V3Mn2ReCo3Pt3 in P-1; DFT-PBEsol (remark: doubtful); near-Fermi-level density of states (DOS, window half-width ≈ 0.4 eV): 0.831 states/eV per atom; spin polarization ratio near the Fermi energy: -2.02 %; maximum site-projected spin moment: 2.174 μ_B
1T-VSeS in P3m1, trigonal; SCAN+rVV10; near-Fermi-level density of states (DOS, window half-width ≈ 0.2 eV): 0.785 states/eV per atom; ⟨vF⟩: 2.881 10⁵ m/s
chalcopyrite cadmium silicon arsenide, -0.75% biaxial strain parallel to (100); hybrid DFT (HSE06); atomic volume: 23.7 Å³ per atom
AuAgBr4 in C2/m, monoclinic; DFT (r2SCAN) (remark: doubtful: it includes the strain energy of another functional's geometry); E_form: -0.39 eV atom⁻¹